Calculated properties

## monoclinic Hg$_{2}$ZnTe$_{3}$ (Cc, #9), (0 1 0) facet, slab thickness = 6.8 Å
N12 results
remark: doubtful: it includes the strain energy of another functional's geometry
surface energy: 0.15 J/m²

## monoclinic Ag$_{2}$CdGeSe$_{3}$Te (Cm, #8), (0 1 0) facet, slab thickness = 16.8 Å
GAM results
remark: doubtful: it includes the strain energy of another functional's geometry
surface energy: 0.21 J/m²

## trigonal Zn$_{8}$S$_{3}$Se$_{3}$Te$_{2}$ (P3m1, #156), Bi replacing Te (BiTe) (site 1 of 2), 1 of 6 replaced
r2SCAN results
substitution energy: 1.96 eV

## tetragonal Nb$_{2}$MoW$_{3}$Cr$_{2}$N$_{4}$ (I4mm, #107)
r2SCAN results
density of states within about 0.4 eV of the Fermi level: 0.399 states/eV per atom
spin polarisation near the Fermi level: 11.35 %
largest spin moment on one atom: 2.516 μB
energy of mixing from NbMo2CrN2 and NbW2CrN2 in the P4mm structure: -3.024 meV/atom